{"formula": "Zr2Cd2P3Cl3", "sg": "C2/m", "case": "on the lattice of Cd2Ti2P3Cl3", "xc": "PBE+D3(BJ)", "average nearest-neighbor distance ⟨dNN⟩ [angstrom]": 2.545, "average distance from the Zr site to its 4 nearest neighbors [angstrom]": 2.515}
{"formula": "HgCdSTe", "sg": "P3m1", "case": "+1.6% biaxial strain in the (0001) plane", "xc": "PBEsol", "cell parameter a [angstrom]": 4.443, "unit-cell parameter c [angstrom]": 7.079, "mass density [g/cm3]": 6.487, "average nearest-neighbor distance ⟨dNN⟩ [angstrom]": 2.618, "d_min(Cd–first shell) [angstrom]": 2.522, "first-shell Cd bond distance (max.) [angstrom]": 2.775}
{"formula": "ZnCdO2", "sg": "R3m", "case": "-0.5% biaxial strain in the (11-20) plane", "xc": "PBE", "elastic strain energy [meV/atom]": 0.416, "average in-plane stress (σxx + σyy)/2 (tensile > 0) [GPa]": -0.770}
{"formula": "zinc-blende AgBr", "case": "+0.5% biaxial strain in the (001) plane", "xc": "PBE", "remark": "doubtful", "average high-frequency dielectric constant": 4.411, "zero-frequency electronic refractive index (directional average)": 2.100, "measured": "unstrained AgBr (Fm-3m): electronic permittivity 4.6 (table mostly at 300 K); unstrained AgBr (cubic, Fm-3m): refractive index 2.252 (293 K)"}